First-principles data

W$_{2}$TiVO$_{8}$ (tungsten titanium vanadium oxide) (P2/m), neutral vacancy on the oxygen sublattice (next to 2 Ti and 1 W), 24-site supercell
functional: DFT (PBEsol)
remark: not the ground state
density of states within about 0.4 eV of the Fermi energy: 0.550 states/eV per atom
spin polarization near E$_{F}$: 2.19 %
cell spin magnetic moment: 1.857 Bohr magnetons
maximum site-projected spin moment: 1.279 Bohr magnetons

TaSi$_{2}$ (tantalum silicide) (P3$_{2}$12), iridium-on-silicon substitution, 1 out of 18
functional: r2SCAN meta-GGA
density of states within about 0.4 eV of the Fermi energy: 0.329 states/eV per atom

B31 NiSi
functional: optPBE-vdW
density of states within about 0.4 eV of the Fermi energy: 0.284 states/eV per atom

Ru$_{2}$Co$_{3}$NiAl$_{6}$ intermetallic (Pmmm), neutral aluminum-on-cobalt antisite (site 1 of 2), 24-site supercell
functional: DFT (PBEsol)
density of states within about 0.4 eV of the Fermi energy: 0.430 states/eV per atom
spin polarization near E$_{F}$: -0.06 %
cell spin magnetic moment: 0.267 Bohr magnetons
maximum site-projected spin moment: 0.132 Bohr magnetons

Y$_{3}$RhPd$_{2}$Sn$_{3}$ intermetallic (P31m), bismuth-on-tin substitution, 1 out of 9
functional: HSE06 hybrid DFT
remark: doubtful: the cell isn't fully relaxed
density of states within about 0.4 eV of the Fermi energy: 0.300 states/eV per atom

A15 Mo3Si (Pm-3n), Au substituting for Mo, 1 in 24
functional: r2SCAN meta-GGA
density of states within about 0.4 eV of the Fermi energy: 0.507 states/eV per atom

MgTi$_{2}$C (magnesium titanium carbide) (R-3m)
functional: optB88-vdW
density of states within about 0.4 eV of the Fermi energy: 0.597 states/eV per atom

ordered Sr$_{3}$Hg$_{2}$Sn$_{0.5}$Ge$_{1.5}$ (C2)
functional: DFT-LDA
density of states within about 0.4 eV of the Fermi energy: 0.581 states/eV per atom

HfNb6MoN8 (Pmm2)
functional: DFT (PBEsol)
density of states within about 0.4 eV of the Fermi energy: 0.277 states/eV per atom

IrCo$_{2}$Ni intermetallic (I-4m2), neutral vacancy on the nickel sublattice, 32-site supercell
functional: DFT (PBEsol)
density of states within about 0.4 eV of the Fermi energy: 1.532 states/eV per atom
spin polarization near E$_{F}$: -17.71 %
cell spin magnetic moment: 29.86 Bohr magnetons
maximum site-projected spin moment: 1.796 Bohr magnetons

LaNiGe (lanthanum nickel germanide) (P4/nmm), neutral vacancy on the germanium sublattice, 24-site supercell
functional: vdW-DF-C09
density of states within about 0.4 eV of the Fermi energy: 0.837 states/eV per atom

ordered Ta$_{0.25}$Nb$_{0.75}$Fe$_{3}$ (Im-3m)
functional: DFT (PBEsol)
density of states within about 0.4 eV of the Fermi energy: 1.217 states/eV per atom
spin polarization near E$_{F}$: -32.48 %
maximum site-projected spin moment: 1.020 Bohr magnetons
magnetocrystalline anisotropy K per atom (K > 0 for an easy axis): 0.000 meV/atom
MCA energy density (+ easy axis, − easy plane): 0.000 MJ/m³
μ$_{orb}$ of the most magnetic element: 0.043 Bohr magnetons

Zr2AuAg (I4/mmm)
functional: SG4
density of states within about 0.4 eV of the Fermi energy: 0.929 states/eV per atom

Mg$_{2}$La$_{3}$In intermetallic (C2/m), tin-on-indium substitution, 1 out of 4
functional: HSE06 hybrid DFT
density of states within about 0.4 eV of the Fermi energy: 0.743 states/eV per atom

TaVB$_{2}$ (tantalum vanadium boride) (Pm)
functional: DFT (PBEsol)
density of states within about 0.4 eV of the Fermi energy: 0.282 states/eV per atom
energy relative to the composition-weighted average of TaB and VB in their Cmcm forms: 32.23 meV/atom

FeIr$_{4}$Co$_{3}$ intermetallic (C2/m), nickel-on-iridium substitution, 1 out of 16
functional: HSE06 hybrid DFT
density of states within about 0.4 eV of the Fermi energy: 0.529 states/eV per atom
spin polarization near E$_{F}$: 2.55 %
cell spin magnetic moment: 49.34 Bohr magnetons
maximum site-projected spin moment: 3.541 Bohr magnetons

Co5PtAl8 (P2/m)
functional: DFT (PBEsol)
density of states within about 0.4 eV of the Fermi energy: 0.584 states/eV per atom
energy relative to the composition-weighted average of Pt$_{3}$Al$_{4}$ and Co$_{3}$Al$_{4}$ in their R-3m forms: 5.102 meV/atom

Sr$_{3}$Nb$_{2}$O$_{7}$ (strontium niobium oxide) (I4/mmm), neutral niobium self-interstitial, 24-site supercell
functional: HSE06 hybrid DFT
density of states within about 0.4 eV of the Fermi energy: 0.194 states/eV per atom

MgCu3Zn9 (P-1), neutral Mg-on-Cu antisite (next to 2 Cu and 8 Zn), 26-atom cell
functional: DFT (PBEsol)
density of states within about 0.4 eV of the Fermi energy: 0.304 states/eV per atom

Hf$_{2}$ZnAl$_{3}$ intermetallic (R-3m)
functional: MS0
density of states within about 0.4 eV of the Fermi energy: 0.430 states/eV per atom

Nb3Pd2 (I4/mmm), neutral O interstitial, 25-atom cell
functional: r2SCAN meta-GGA
density of states within about 0.4 eV of the Fermi energy: 0.682 states/eV per atom

VWPt6 (P-6m2, No. 187)
functional: r2SCAN meta-GGA
density of states within about 0.4 eV of the Fermi energy: 0.776 states/eV per atom

Ba2AgCu (Pmc21)
functional: r2SCAN meta-GGA
density of states within about 0.4 eV of the Fermi energy: 0.681 states/eV per atom

LaCu$_{4}$Al intermetallic (Cmmm)
functional: r2SCAN meta-GGA
density of states within about 0.4 eV of the Fermi energy: 0.502 states/eV per atom

TaAg$_{2}$ intermetallic (P6/mmm)
functional: DFT (PBEsol)
density of states within about 0.4 eV of the Fermi energy: 0.352 states/eV per atom

La2Cu2O5 (Cm)
functional: DFT (PBEsol)
density of states within about 0.4 eV of the Fermi energy: 0.388 states/eV per atom
spin polarization near E$_{F}$: -21.39 %
maximum site-projected spin moment: 0.340 Bohr magnetons

Ti$_{6}$PtSn$_{2}$ intermetallic (P-62m), lead-on-tin substitution, 1 out of 6
functional: rMS-RPBEl
density of states within about 0.4 eV of the Fermi energy: 1.035 states/eV per atom

TaNi$_{3}$ intermetallic (Pm-3n), neutral vacancy on the nickel sublattice, 32-site supercell
functional: HSE06 hybrid DFT
density of states within about 0.4 eV of the Fermi energy: 0.504 states/eV per atom

Y$_{3}$GaO (yttrium gallium oxide) (Cmcm), cadmium-on-gallium substitution, 1 out of 6
functional: DFT (PBEsol)
density of states within about 0.4 eV of the Fermi energy: 0.729 states/eV per atom

ScRhPtZn (F-43m), neutral Pt vacancy, 32-atom cell
functional: SCAN+rVV10
remark: doubtful
density of states within about 0.4 eV of the Fermi energy: 0.369 states/eV per atom

Co$_{3}$Sn$_{7}$ intermetallic (Im-3m), neutral vacancy on the tin sublattice (7-fold site), 40-site supercell
functional: DFT (PBEsol)
density of states within about 0.4 eV of the Fermi energy: 0.457 states/eV per atom

ZnCdGePbAs4 (C2)
functional: HSE06 hybrid DFT
density of states within about 0.4 eV of the Fermi energy: 0.090 states/eV per atom